DFT results

With GFN1-xTB (tight binding), we obtain for ordered In0.75Al0.25N in Pc, monoclinic (+2% biaxial strain parallel to (001)) a strain energy of 5.485 meV/atom and a ⟨σ_∥⟩ (tension positive) of 2.691 GPa.

With PBEsol, we obtain for CdHgZn2Se4 in P3m1, trigonal (+1% biaxial strain parallel to (0001)) a strain energy of 1.280 meV/atom and a ⟨σ_∥⟩ (tension positive) of 0.908 GPa.

Calculations on InGaAlSb3 in P3m1, trigonal (under uniaxial strain of +2.25% in the [1-100] direction, other dimensions fixed) with r2SCAN yield a strain energy of 4.408 meV/atom and an axial stress under uniaxial loading (tensile positive) of 1.977 GPa.

Calculations on ordered CdSe0.5Te0.5 in P3m1, trigonal (+0.75% biaxial strain parallel to (0001)) with PBE yield a strain energy of 0.689 meV/atom and a ⟨σ_∥⟩ (tension positive) of 0.521 GPa.

With PET-OMat-S (machine-learned potential), we obtain for ordered Sn0.25Si0.25Ge0.5 in P3m1, trigonal (+1.5% biaxial strain parallel to (0001), zero out-of-plane strain) a strain energy of 4.885 meV/atom and a ⟨σ_∥⟩ (tension positive) of 1.940 GPa.

Calculations on Ge3Si in P3m1 (-2.25% biaxial strain in the (0001) plane) with r2SCAN yield a strain energy of 15.10 meV/atom and a ⟨σ_∥⟩ (tension positive) of -5.016 GPa.

Calculations on R-phase bismuth iron oxide (+1.5% biaxial strain parallel to (0001)) with SevenNet-l3i5 (machine-learned potential) yield a strain energy of 4.769 meV/atom and a ⟨σ_∥⟩ (tension positive) of 3.906 GPa.

With PBEsol, we obtain for a sheet of ordered GaSe0.25S0.75 (in-plane uniaxial ε = -1.6%, ⊥ shortest lattice translation) a strain energy of 1.973 meV/atom and a uniaxial stress (tension positive) of -1.259 N/m.

With MACE-MPA-0 (machine-learned potential), we obtain for PtNiSi2 in Pmn21, orthorhombic (+1.5% biaxial strain parallel to (010)) a strain energy of 4.099 meV/atom and a ⟨σ_∥⟩ (tension positive) of 3.135 GPa.

Calculations on AgCuSn in I4/mmm, tetragonal (under uniaxial strain of +2% in the [110] direction, other dimensions fixed) with PET-MAD-S 1.6 (machine-learned potential) yield a strain energy of 2.048 meV/atom and an axial stress under uniaxial loading (tensile positive) of 1.752 GPa.

With r2SCAN, we obtain for ordered Ge0.5Si0.5O2 in P21, monoclinic (ε_[100] = +1.5%, uniaxial) a strain energy of 0.220 meV/atom and an axial stress under uniaxial loading (tensile positive) of 0.694 GPa.

With PET-OMAD-S (machine-learned potential), we obtain for ordered Hf0.75Ti0.25O2 in Immm, orthorhombic (+1.5% biaxial strain parallel to (001)) a strain energy of 9.300 meV/atom and a ⟨σ_∥⟩ (tension positive) of 8.119 GPa.

Calculations on zinc-blende silver monochloride (under uniaxial strain of +3% in the [110] direction, other dimensions fixed) with PET-OMAD-S (machine-learned potential) yield a strain energy of 3.270 meV/atom and an axial stress under uniaxial loading (tensile positive) of 1.374 GPa.

With PBEsol, we obtain for InGa2AlSb4 in Pmm2, orthorhombic (ε_[100] = -0.5%, uniaxial) a strain energy of 0.168 meV/atom and an axial stress under uniaxial loading (tensile positive) of -0.363 GPa.

Calculations on SnSi2O6 in C2 (-1% uniaxial strain along [001]) with MACE-MPA-0 (machine-learned potential) yield a strain energy of 0.314 meV/atom and an axial stress under uniaxial loading (tensile positive) of -0.668 GPa.

Calculations on ordered Sc0.5In0.5N in P4/mmm, tetragonal (ε_[110] = +0.5%, uniaxial) with r2SCAN yield a strain energy of 0.205 meV/atom and an axial stress under uniaxial loading (tensile positive) of 1.283 GPa.

With PBEsol, we obtain for Sr2AlTaO6 in P4/mmm (+2% biaxial strain in the (001) plane, other dimensions held) a strain energy of 12.75 meV/atom and a ⟨σ_∥⟩ (tension positive) of 8.442 GPa.

Calculations on ordered In0.2Al0.8P in R3m, rhombohedral (ε_[0001] = -3%, uniaxial) with GFN1-xTB (tight binding) yield a strain energy of 7.210 meV/atom and an axial stress under uniaxial loading (tensile positive) of -3.417 GPa.

With rigid-ion Morse (force field), we obtain for Mg3Zn2O5 in C2/m (-1.6% biaxial strain in the (001) plane) a strain energy of 5.444 meV/atom and a ⟨σ_∥⟩ (tension positive) of -6.044 GPa.

With SevenNet-0 (machine-learned potential), we obtain for Cd4SiS6 in Cc, monoclinic (applied [010]–[100] shear of +5.4%) a strain energy of 3.157 meV/atom and a shear component of the stress tensor of 0.768 GPa.

Calculations on CsW3O9 in P6/mmm, hexagonal (ε_[0001] = -0.5%, uniaxial) with SevenNet-l3i5 (machine-learned potential) yield a strain energy of 0.552 meV/atom and an axial stress under uniaxial loading (tensile positive) of -2.410 GPa.

Calculations on PbZrO3 (lead zirconium oxide) in Cmcm, orthorhombic (ε_[100] = +1.6%, uniaxial) with r2SCAN yield a strain energy of 2.448 meV/atom and an axial stress under uniaxial loading (tensile positive) of 3.638 GPa.

With MACE-MPA-0+D3(BJ) (machine-learned potential), we obtain for Ta2O5 (tantalum(V) oxide) in Pmmn, orthorhombic (-0.5% biaxial strain parallel to (010)) (remark: doubtful) a strain energy of 1.022 meV/atom and a ⟨σ_∥⟩ (tension positive) of -2.358 GPa.

Calculations on Zn4GeSi3N8 in P-4, tetragonal (+0.8% biaxial strain parallel to (110)) with r2SCAN yield a strain energy of 1.738 meV/atom and a ⟨σ_∥⟩ (tension positive) of 3.472 GPa.